First-principles data

Q: What does DFT-LDA give for Hf on the Sc site (Hf_Sc) in NbSc2Si2 in P4/mbm, #127 (1 out of 12) (remark: doubtful: it includes the strain energy of another functional's geometry)?
A: The substitutional energy is -0.34 eV.

Task: estimate the SevenNet-0 (machine-learned potential) result for Pd3NiSi4 in I4mm, #107.
Answer: maximum zone-centre phonon frequency ω_max of the modelled cell 361.1 cm-1

Q: What does HSE06 hybrid DFT give for a neutral vacant Ge site (Vac_Ge) in a sheet of NbGeTe4 (relative to the pure elements, supercell of 36 atoms) (remark: doubtful: it includes the strain energy of another functional's geometry)?
A: The defect formation energy is 0.34 eV.

Q: What does PET-OMAD-S (machine-learned potential) give for SnIr2Sr2 in C2/c, #15?
A: The bulk modulus B0 is 73 GPa.

Q: What does PET-OMat-S (machine-learned potential) give for Pt2ScSi2 in P4/nmm, #129 (remark: without LO-TO splitting)?
A: The top zone-centre optical mode is 444 cm-1.

Q: What does HSE06 hybrid DFT give for a thin film exposing the (10-10) face of Na3Sr3Sb2Bi (thickness ≈ 14 Å, indices referred to the ordered cell, Eu substituted for the outermost Sr)?
A: The CBM depth below vacuum is 2.24 eV.

Task: estimate the r2SCAN meta-GGA result for LiAuAgPO4 in I-4, #82.
Answer: calculated energy gap 0.58 eV

Q: What does HSE06 hybrid DFT give for the (001) surface plane of ferberite (iron(II) tungstate) (t_film = 4.9 Å)?
A: The ionization potential (IP) is 6.54 eV.

Q: What does r2SCAN meta-GGA give for Re on the Si site (Re_Si) in tribarium silicate in I4/mcm, #140 (1 out of 4) (remark: doubtful)?
A: The substitutional energy is 6.80 eV.

Q: What does DFT (PBEsol) give for Pd5Zn2Si in Pbam?
A: The N(E) within ~0.4 eV of EF is 0.276 states/eV per atom.

Q: What does DFT (PBEsol) give for a neutral Li-on-La antisite (Li_La) in double perovskite ReLa2LiO6 (calculated in a cell of 40 atoms)?
A: The N(E) within ~0.4 eV of EF is 0.408 states/eV per atom, the near-EF spin polarization is 65.27 %, the total magnetic moment per cell is 5.999 μ_B and the highest spin magnetic moment among all atomic sites is 0.793 μ_B.

Task: estimate the vdW-DF-cx result for Sc16Zr2As6P9S3 in P-1, #2 (intermediate pair configuration) (remark: doubtful: it includes the strain energy of another functional's geometry).
Answer: E(pair) − E(isolated defects) -0.003 eV

Q: What does AM05 give for Yb2Co3NiSi4 in C222?
A: The N(E) within ~0.4 eV of EF is 0.542 states/eV per atom.

Q: What does r2SCAN+D3(BJ)-ATM give for a neutral vacant Se site (Vac_Se) (6-fold site) in YCa6Se8 in Fm-3m, #225 (calculated in a cell of 30 atoms)?
A: The N(E) within ~0.4 eV of EF is 0.008 states/eV per atom.

Task: estimate the HSE06 hybrid DFT result for SnGaAg2Ba in P4/nmm, #129.
Answer: E_f -0.34 eV atom⁻¹

Task: estimate the MACE-MPA-0 (machine-learned potential) result for WTa4C5 in C2/m, #12.
Answer: E_f -0.49 eV atom⁻¹

Task: estimate the HISS result for the (110) surface plane of MnTa in Pm-3m, #221 (t_film = 6.4 Å) (remark: doubtful: it includes the strain energy of another functional's geometry).
Answer: surface formation energy 2.35 J/m²

Q: What does HISS give for Cd on the Ga site (Cd_Ga) in AlGaSc in P-6m2, #187 (1 out of 12) (remark: doubtful)?
A: The N(E) within ~0.4 eV of EF is 0.277 states/eV per atom.

Q: What does r2SCAN meta-GGA give for a neutral vacant S site (Vac_S) in gersdorffite (nickel sulfarsenide) in P2_13, #198 (relative to the pure elements, supercell of 24 atoms)?
A: The defect formation energy is 2.04 eV.

Task: estimate the r2SCAN meta-GGA result for the (010) surface plane of ordered Mg0.5Cd0.5S0.75Se0.25 in Cm, #8 (t_film = 6.2 Å).
Answer: CBM depth below vacuum 3.38 eV

Task: estimate the r2SCAN meta-GGA result for O substituting for S in a sheet of BiSF (14.3% O) (remark: doubtful).
Answer: CBM depth below vacuum 5.03 eV

Task: estimate the r2SCAN+rVV10 result for NiSeS5F2 in P1 (remark: doubtful: it includes the strain energy of another functional's geometry).
Answer: E_f -0.61 eV atom⁻¹

Q: What does r2SCAN meta-GGA give for the (100) surface plane of η-uranyl oxide (t_film = 5.2 Å)?
A: The CBM depth below vacuum is 5.70 eV.

Q: What does r2SCAN meta-GGA give for neutral interstitial H (H_i) in Ni4Zr3Ge2Si2 in C2/m, #12 (calculated in a cell of 33 atoms)?
A: The largest displacement of a host atom is 0.075 Å.